Computed values

| crystal | space group | system | method | remark | result |
|---|---|---|---|---|---|
| EuCuIn4 | Cmcm | - | PBE+U | - | maximum local spin moment 6.740 μB |
| NiCuAl | P3m1 | - | MACE-MPA-0 (machine-learned potential) | - | elastic stiffness coefficient c<sub>44</sub> 50.79 GPa |
| WHfS<sub>2</sub>Te<sub>2</sub> | P-6m2 | biaxially strained by -3% in the (0001) plane | LDA (VWN) | - | computed band gap E<sub>g</sub> 0.00 eV |
| ordered In<sub>0.25</sub>Ga<sub>0.75</sub>P | P3m1 | - | r2SCAN meta-GGA | - | ρ<sub>calc</sub> 4.314 g/cm3; avg. NN distance r<sub>NN</sub> 2.390 Å; length of lattice vector a 3.917 Å; c-axis length 25.95 Å; mean distance d<sub>avg</sub> of the 4 nearest atoms from the P site 2.412 Å |
| Pb2BiTaO6 | Pmm2 | - | HSE06@PBE | - | computed minimum direct band gap 2.600 eV |
| ordered AlP<sub>0.8</sub>As<sub>0.2</sub> | I-4 | (001) biaxial strain, ε<sub>∥</sub> = -3%, ε<sub>⊥</sub> = 0 | HSE06@PBE | - | computed band gap E<sub>g</sub> 2.02 eV |
| gray antimony (Sb) | - | -0.5% strain applied along the [11-20] axis | DFT (PBEsol) | - | avg. transverse strain ε<sub>T</sub> 0.176 % |
| Nb<sub>6</sub>PtAu | Pm-3 | biaxially strained by -1.6% in the (001) plane | r2SCAN meta-GGA | - | electronic DOS in a window of about ±0.2 eV centered on the Fermi energy 1.133 states/eV per atom; strain energy 13.46 meV/atom; avg. in-plane stress (+ = tension) -7.585 GPa |
| ordered Si<sub>0.5</sub>Ge<sub>0.25</sub>Sn<sub>0.25</sub> | P3m1 | -0.75% strain applied along the [1-100] axis | GFN1-xTB (tight binding) | - | volume 24.5 Å^3/atom |
| TaNi2 | I4/mmm | at 15 GPa | r2SCAN meta-GGA | - | electronic DOS in a window of about ±0.2 eV centered on the Fermi energy 0.384 states/eV per atom; mean Fermi speed 4.632 10⁵ m/s |
| ScIn2GaO6 | R3 | - | DFT (PBE) | - | computed band gap E<sub>g</sub> 2.07 eV |
| W<sub>2</sub>Mo<sub>2</sub>S<sub>3</sub>Se<sub>5</sub> | P3m1 | biaxially strained by +1.6% in the (0001) plane | PET-OMAD-S+D3(BJ) (machine-learned potential) | - | volume 18.2 Å^3/atom |
| NiWO4 | Cmmm | no spin | rev-vdW-DF2 | doubtful | electronic DOS in a window of about ±0.4 eV centered on the Fermi energy 0.579 states/eV per atom |
| K<sub>4</sub>CdP<sub>2</sub> | R-3m | - | r2SCAN meta-GGA | - | electron band mass 0.29 m_e |
| ZrMoN<sub>2</sub> | P-3m1 | - | DFT (PBE) | - | length of lattice vector a 2.966 Å; c-axis length 5.832 Å; ρ<sub>calc</sub> 8.040 g/cm3; avg. NN distance r<sub>NN</sub> 2.226 Å |
| PtCo<sub>2</sub>Si<sub>6</sub> | Immm | - | DFT (PBE) | - | ρ<sub>calc</sub> 6.373 g/cm3; avg. NN distance r<sub>NN</sub> 2.346 Å; length of lattice vector a 3.850 Å; b 5.650 Å; c-axis length 11.53 Å; mean distance d<sub>avg</sub> of the 8 nearest atoms from the Pt site 2.498 Å |